First-principles data

Compound & Symmetry & Case & Method & Remark & Result \\
\hline
methylated amorphous SiO2 with 2.8 Si-CH3/nm² and 1.4 OH/nm² (model of SiOCH) & - & reaction OH* + iPrOH → OiPr* + H2O (iPrOH = isopropanol), simulation cell cross-section 1.45 nm² & r²SCAN+rVV10 & this method missed its lab check on barriers; one patch of a glass that a learned potential made; the slab may have a lower form & barrier height measured from the adsorbed state 1.34 eV; transition-state energy relative to the separated reactants 0.49 eV \\
[CH3][N]1[Si]2[N]([CH3])[C]12[CH3] adsorbed on Ru(10-11) & - & - & RPBE//rev-vdW-DF2 & the same calculation in rev-vdW-DF2 missed its lab check; a bond is so stretched that an adsorbate may be little more than its pieces & formation energy (gas-phase reference states: CH4, NH3, SiH4, H2) 3.90 eV \\
an extra Al atom in amorphous Ni55W45 & - & relaxed from the largest voids, mean over sites & r2SCAN & this method missed its lab check; a learned potential made the glass; other atoms move most in some hops; single hops understate the barrier to diffusion & Em of the easiest single hop 2.21 eV \\
N2H4 adsorbed on the (110) face of molybdenum already covered with 2.3 cyclopentadienyl ligands per square nanometer & - & cell cross-section 1.75 nm^2 & rev-vdW-DF2 & this method missed its lab check on clean surfaces; the clean surface's cell may differ in width & adsorption energy difference from the bare surface (positive if weaker) 0.46 eV \\
beta-gallium oxide & - & Fe(Ga) center, at the Ga site with 6 O neighbors (average distance 2.00 Å), spin moment 5 μB in the 0 charge state and 4 μB in the -1 charge state & DD-r²SCAN & this level is far from its measurements & configuration coordinate displacement ΔQ for the 0/-1 transition 1.45 amu^½ Å; maximum atomic displacement between charge states 0 and -1 0.14 Å \\
InGaZnO4 & P2/m & Re on Ga's site, with its cations ordered, in its lowest form at each charge & DD-r²SCAN & not checked against measurements & (+3/+4) level relative to the valence band maximum 0.76 eV; pressure coefficient of ε(+4/+3) − EV -42 meV/GPa; pressure coefficient of the energy separation from the (+4/+3) level up to the CBM 65 meV/GPa \\
monoclinic hafnium oxide & - & Se(O) center, O site type: 3 × Hf at mean 2.08 Å, spin polarization 0 μB at q = +6 and 1 μB at q = +5, metastable minimum used for q = +5 & HSE06 & it has rearranged away from the named sites; one charge is never the lowest (negative U); an unsure charge correction; the host also self-traps holes; such energies were too low in their lab check & vertical valence-band-to-defect transition energy, initial charge +6 3.31 eV \\
L12 LaPb3 & Pm-3m & r2SCAN structure & r²SCAN + SOC + Boltzmann transport with a constant mean free path & not checked against measurements & relative resistivity change in a transverse magnetic field (orbital effect, averaged over three axes, B times mean free path of 100 T nm) 1.4 %; relative resistivity change in a transverse magnetic field (orbital effect, averaged over three axes, B times mean free path of 1000 T nm) 31 %; longitudinal orbital magnetoresistance Δρ/ρ at Bℓ = 100 T nm, averaged over three axes 1.2 %; longitudinal orbital magnetoresistance Δρ/ρ at Bℓ = 1000 T nm, averaged over three axes 25 % \\
H-terminated 4H-SiC(11-20) & - & neutral Ge atom on Si's site, slab area 1.07 nm² per cell & HSE06-D3(BJ)//r²SCAN+rVV10 & its k-points omit Γ, so the gap may be too wide & theoretical gap of the thin slab with its surface states (with Ge in the top atomic layer) 4.13 eV; highest occupied level of the slab (with Ge in the top atomic layer, relative to vacuum) -5.79 eV; lowest unoccupied level of the slab (with Ge in the top atomic layer, relative to vacuum) -1.65 eV; theoretical gap of the thin slab with its surface states (with Ge in the second atomic layer) 4.14 eV; highest occupied level of the slab (with Ge in the second atomic layer, relative to vacuum) -5.82 eV; lowest unoccupied level of the slab (with Ge in the second atomic layer, relative to vacuum) -1.68 eV \\
the reaction Si(CH3)(OC(CF3)(CHC(CF3)(O)))* → SiOC(CF3)(CHC(CF3)(O))* + CH3* on Ir(111) & - & - & rev-vdW-DF2 & not checked against measurements & ΔEr (each adsorbed species calculated separately) 0.73 eV \\
nickel monosilicide (101) & Pnma & MnP-type structure, axes b < a < c, 18.8 Å slab, relaxed in the 1×1 cell, cut between atomic planes 0.71 Å apart, with Si outermost on both sides, for the Ni atom 0.56 Å below the outermost atom & r2SCAN & - & outward displacement from the ideal bulk position -0.02 Å; lateral displacement relative to the bulk-terminated position 0.08 Å; Bader effective charge Q -0.54 e; closest Ni-Si contact 2.194 Å \\
trimolybdenum silicide & Pm-3n & random substitution of molybdenum by silicon, c = 12.0/100 per lattice site, or 16% relative to Mo sites only & r²SCAN on PBEsol geometries & - & estimated relative weight of Si states in the Fermi-level PDOS 5 %; estimated relative weight of Mo states in the Fermi-level PDOS 95 % \\
a free-standing (010) film of 6 cation layers cut from antipolar orthorhombic (Pbca) ZrO2 & - & indexed on a 10.1 × 5.3 × 5.1 Å cell, in-plane lattice relaxed, with areas as cut, bare & PBEsol on r²SCAN+rVV10 geometries & not checked against measurements & γ_surf (mean of both faces) 1.55 J m-2; E − E(bulk monoclinic P21/c) 454.9 meV per cation; total energy of the corresponding bulk phase relative to the bulk m-phase (P21/c) 41.0 meV per cation; absolute vacuum-level difference between the two surfaces 0.00 eV \\
SiO2 on Si(110) & - & Si dangling bond (backed by three Si, a centre of the Pb family) near the interface, 0.9 Å into the Si from interface 1, total charge 0, reaction: Si• + HCl → Si-Cl + H & HISS & one path at one site in one model; the released atom ends up bonded, not free; not checked against measurements & EIS relative to neutral DB + HCl(g) 1.08 eV; transition-state energy relative to the isolated neutral dangling bond and gas-phase HCl 1.39 eV; final-state energy on the reaction path, measured from the unreacted neutral dangling bond and isolated HCl 0.09 eV; reaction energy at infinite separation of reactants and products 0.71 eV \\
dissociative ionization of gas-phase GaFI by electron impact to give GaI⁺ + F + 2e⁻ & - & - & r²SCAN-D4//ωB97X-D3(BJ) & not checked against measurements & thermodynamic threshold (T = 0 K) 12.51 eV \\
amorphous MoO3 slab with a surface OH density of 4.1 per nm², modeling the native oxide on molybdenum & - & reaction O-H* + HfCp(NMe2)3 → O-Hf(C5H5)(NMe2)2* + HNMe2 (HfCp(NMe2)3 = (cyclopentadienyl)tris(dimethylamido)hafnium), simulation cell cross-section 1.46 nm² & rev-vdW-DF2//r²SCAN+rVV10 & not checked against measurements; one patch of a glass that a learned potential made & energy change of reaction from isolated reactants to adsorbed products -2.27 eV; energy of the separated products relative to the separated reactants -1.62 eV; by-product desorption energy 0.65 eV \\
diamond cubic silicon & Fd-3m & (N(i)–Sn(Si)) defect complex, net charge -1 e & r2SCAN & such values missed their lab check; one k-point can split like atoms by about 0.3 eV; the frozen core may make Si's shifts 10 to 20% too large & defect-induced change in the 2p binding energy of one silicon atom 1.1 Å from the center of the defect (initial-state model, relative to the perfect crystal) 0.22 eV; defect-induced change in the 2p binding energy of one silicon atom 2.6 Å from the center of the defect (initial-state model, relative to the perfect crystal) -0.41 eV; average change in silicon 2p binding energy from its perfect-crystal value for 2 atoms 3.0 Å from the defect center (initial-state approximation) -0.32 eV; average change in silicon 2p binding energy from its perfect-crystal value for 2 atoms 3.4 Å from the defect center (initial-state approximation) -0.55 eV; average change in silicon 2p binding energy from its perfect-crystal value for 2 atoms 3.6 Å from the defect center (initial-state approximation) -0.29 eV; defect-induced change in the 2p binding energy of one silicon atom 3.7 Å from the center of the defect (initial-state model, relative to the perfect crystal) 0.10 eV \\
substitutional Sn atom in the top layer of Pd(100) & - & - & rev-vdW-DF2 & this method missed its lab check on pure metals & formation energy of substitutional Sn on the Pd site (relative to bulk solid α-Sn and Pd) -2.60 eV; segregation energy E_seg with respect to the same type of site at a depth of 3.9 Å (negative if this site is favoured) -0.36 eV \\
the gas-phase reaction Ru(EtCp)(dmpd) + NH3 → Ru(dmpd)(NH2) + EtCpH & - & dmpd: 2,4-dimethylpentadienyl & ωB97M(2)//PBE0-D3(BJ) & not checked against measurements; the saddle lies below the separated products; the barrier from the reactants' complex may be much higher & enthalpy of activation at 298 K (one step, relative to separated reactants) 194.8 kJ/mol \\
a-Si3N4 with an areal density of 4.3 per nm² for NH2 and 4.3 per nm² for NH & - & reaction N-H* + Ru(dmpd)2 → N-Ru(dmpd)* + Hdmpd (Ru(dmpd)2 = bis(2,4-dimethylpentadienyl)ruthenium) at a full inhibitor layer of acetic acid (bound by AcOH + NH2* → C2H3O2* + NH3; 4.3 per nm²), 1.16 nm² supercell, gas pressure 10 Pa & transition-state theory on rev-vdW-DF2//r²SCAN+rVV10 & not checked against measurements; a higher saddle may lie on the way; a spectator ligand has slipped on or left its metal; its edge-sharing tetrahedra may be unusually reactive; one patch of a glass that a learned potential made; the slab has a lower form; with estimated vibrations & Arrhenius activation energy at 250 °C, relative to the adsorbed state 3.42 eV; base-10 logarithm of the unimolecular rate constant from the adsorbed state in s⁻¹ at 250 °C -20.1; common logarithm of the rate coefficient for the reverse process (per second) at 250 °C 9.2; log10 of the reactive sticking probability at 250 °C -33.7 \\
Ta2O5 in the amorphous state & - & one He atom, lowest-energy site in one cell, centered 2.62 Å from the nearest atom of the pristine glass, shortest contact He–O 2.65 Å & rev-vdW-DF2 on r²SCAN+rVV10 geometries & not checked against measurements; a learned potential made the glass & solution energy E_sol (gas-phase reference, negative = bound) -0.01 eV \\
c-boron arsenide & - & O(As) center, 1E20 defects/cm3 of charge +1, O relaxes away from the ideal site, phonon scattering by carriers not included & PBEsol (partly with r²SCAN force constants) + T-matrix and Boltzmann transport & the same calculation in r2SCAN missed its lab check on dopants that give free carriers; from a small supercell, whose images affect the defect strongly & lattice thermal conductivity at 300 K with defect scattering from the mass difference only 228 W/(m·K); κ_lat at 300 K with the defect modeled as a pure force-constant perturbation 95.7 W/(m·K) \\
palladium diantimonide & Pa-3 & at the r2SCAN equilibrium geometry & HSE06 & - & ballistic-limit conductance per cross-sectional area, current crossing the (001) plane 0.234 ×10¹⁵ S/m²; ballistic-limit conductance per cross-sectional area, current crossing the (110) plane 0.239 ×10¹⁵ S/m²; ballistic-limit conductance per cross-sectional area, current crossing the (111) plane 0.240 ×10¹⁵ S/m² \\
Au2Al & Pnma & relaxed using the r2SCAN functional, b the shortest axis and c the longest & r²SCAN + SOC & - & ballistic-limit conductance per cross-sectional area, current crossing the (001) plane 0.373 ×10¹⁵ S/m²; ballistic-limit conductance per cross-sectional area, current crossing the (100) plane 0.498 ×10¹⁵ S/m²; ballistic-limit conductance per cross-sectional area, current crossing the (010) plane 0.572 ×10¹⁵ S/m²; ballistic-limit conductance per cross-sectional area, current crossing the (110) plane 0.549 ×10¹⁵ S/m²; ballistic-limit conductance per cross-sectional area, current crossing the (101) plane 0.457 ×10¹⁵ S/m²; ballistic-limit conductance per cross-sectional area, current crossing the (011) plane 0.550 ×10¹⁵ S/m² \\